Calculated properties

With rMS-RPBEl, we obtain for Sr$_{V}$ in ilmenite-type CuVO$_3$ [R$\bar{3}$] (sublattice concentration 1/8) a computed widest gap near the Fermi level of 0.359 eV and a computed gap between filled and empty levels of 0.017 eV.
Calculations on monoclinic Sr$_2$CaI$_6$ [C2/m] with rVV10 yield an energy of formation of -2.0 eV per atom.
Calculations on monoclinic LaTlInBiSe$_4$ [P2/m] with PET-OMat-S (machine-learned potential) yield a volume of 32 Å³ per atom.
With r2SCAN+SOC, we obtain for Ta$_{Nb}$ in tetragonal Nb$_2$WCo$_9$ [P4/mmm] (sublattice concentration 1/8) (remark: doubtful: it includes the strain energy of another functional's geometry) a substitution energy of -0.3 eV.
Calculations on Al$_{Zn}$ (site 1 of 3) in orthorhombic Ba$_2$MgAg$_3$Zn$_4$ [C222] (sublattice concentration 1/12) with DFT-PBEsol yield a lattice constant a of 6.280 Å, a lattice constant b of 6.344 Å, a lattice constant c of 11.48 Å, a mean distance from the doped site to its 4 nearest neighbours of 2.645 Å and a change in volume per atom of 0.115 %.
With DFT-HSE06, we obtain for the (110) surface of rutile VO2 [P42/mnm] (12.8 Å film) (remark: doubtful: it includes the strain energy of another functional's geometry) a surface energy of -0.1 J/m².
Calculations on Va$_{Pt}^{×}$ in orthorhombic Ti$_3$Pt$_2$PdZn$_2$Al [Amm2] (periodic cell with 27 atoms) with BEEF-vdW yield a density of states within about 0.4 eV of the Fermi level of 0.796 states/eV per atom.
Calculations on Va$_{Co}^{×}$ (site 1 of 4) in rhombohedral WCo$_4$NiSi$_9$ [R3m] (periodic cell with 45 atoms) with DFT-HSE06 yield a density of states within about 0.4 eV of the Fermi level of 0.253 states/eV per atom.
With DFT-HSE06, we obtain for a sheet of SrThBr6 a lattice constant a of 4.375 Å, a lattice constant b of 9.299 Å and a height between the outermost atoms of 9.701 Å.
Calculations on the (0 1 0) orthorhombic InGa$_2$Sb$_3$ surface [Cmc2$_1$] (11.4 Å thin film) with DFT-HSE06 yield an ionization potential of 4.8 eV.
With MACE-MPA-0 (machine-learned potential), we obtain for Zn$_{Au}$ (14-fold site) in tetragonal Ca$_3$ScAu$_4$ [P4/mmm] (sublattice concentration 1/16) a substitution energy of 1.1 eV.
Calculations on Bi$_{Ge}$ (site 2 of 6) in trigonal PbSi$_5$Ge$_6$ [P3m1] (sublattice concentration 1/18) with SG4 (remark: doubtful: it includes the strain energy of another functional's geometry) yield a substitution energy of 1.0 eV.
Calculations on a neutral Ti-on-Ta antisite in TiTa2NbC4 [P4/mmm] (32-atom cell, from the pure elements) with PET-MAD-S 1.6 (machine-learned potential) yield a defect formation energy of -0.8 eV.
With DFT-PBEsol, we obtain for tetragonal Pt$_4$Cu$_3$Sn [I4/mmm] a computed band gap of 0.0 eV.
Calculations on a (10-10) film of CrGe (about 12 Å thick, with Ga for the outermost Ge) with HISS yield a density of states within about 0.2 eV of the Fermi level of 0.332 states/eV per atom.
Calculations on Ge3Si11 [Cm] with SevenNet-l3i5 (machine-learned potential) yield a bulk modulus of 86 GPa.
Calculations on SrLaNiO4 [I4mm] with DFT-r2SCAN yield a density of states within about 0.4 eV of the Fermi level of 0.119 states/eV per atom, a spin polarisation near the Fermi level of 93.01 % and a largest spin moment on one atom of 1.012 μB.
With DFT-r2SCAN, we obtain for SrAu4Zn6 [P-6m2] a lattice constant a of 7.351 Å and a lattice constant c of 4.269 Å.
Calculations on monoclinic CuAgSiSSe$_2$ [P2$_1$] with DFT-PBEsol yield an energy of mixing from Cu2SiSSe2 and Ag2SiSSe2 in the Cmc21 structure of 3.190 meV/atom and a hole mass (harmonic mean over directions) of 0.752 m_e.
With PET-OMAD-S (machine-learned potential), we obtain for the (110) surface of Sr2Sn2Bi [Cmmm] (13.1 Å film) a surface energy of 0.5 J/m².
Calculations on the (1 0 1) tetragonal Ru$_2$NiAl$_3$ surface [P4/mmm] (8.4 Å thin film) with SG4 (remark: doubtful: it includes the strain energy of another functional's geometry) yield a surface energy of 2.9 J/m².
With PET-OMat-S (machine-learned potential), we obtain for monoclinic Rh$_2$Al$_2$Ge [C2/m] a volume of 16 Å³ per atom.
Calculations on Ag2Zn2Sn [P4/mbm] with DFT-PBEsol yield an energy of formation of 0.0 eV per atom.
With DFT-HSE06, we obtain for the (110) surface of MgNbZn2 [P4/mmm] (4.1 Å film) (remark: doubtful: it includes the strain energy of another functional's geometry) a surface energy of 1.3 J/m².
Calculations on a neutral Zr interstitial in MgZr6N [P-1] (24-atom cell, from the pure elements) with DFT-PBEsol yield a defect formation energy of 2.1 eV.
Calculations on Ni$_{Pd}^{×}$ in trigonal PdNi$_2$InSb [P3m1] (periodic cell with 30 atoms) with r2SCAN+rVV10 yield a density of states within about 0.4 eV of the Fermi level of 0.510 states/eV per atom.
Calculations on monoclinic Sr$_3$Au$_4$Al$_2$ [C2/m] with optB88-vdW yield a density of states within about 0.4 eV of the Fermi level of 0.551 states/eV per atom.
Calculations on As substituting for W in NiWO4 [P2/c] (12.5% As) with DFT-r2SCAN (remark: not the ground state; doubtful) yield a net spin moment of the cell of 17 μB.
With DFT (LDA), we obtain for the (1 1 0) orthorhombic CaZnIn$_4$ surface [Cmcm] (8.6 Å thin film) (remark: doubtful: it includes the strain energy of another functional's geometry) a surface energy of 0.8 J/m².
With DFT-PBEsol, we obtain for tetragonal Pt$_2$Cu$_3$ [P4$_2$/m] a density of states within about 0.4 eV of the Fermi level of 0.651 states/eV per atom.
Calculations on Li$_{Si}$ in tetragonal Nb$_3$Si$_2$ [P4/mbm] (12.5% Li doping) with DFT (LDA) yield a density of states within about 0.4 eV of the Fermi level of 0.498 states/eV per atom.
With DFT-r2SCAN, we obtain for the (001) surface of SnGe [Pmma] (18.5 Å film, hydrogen-capped) a work function of 4.6 eV.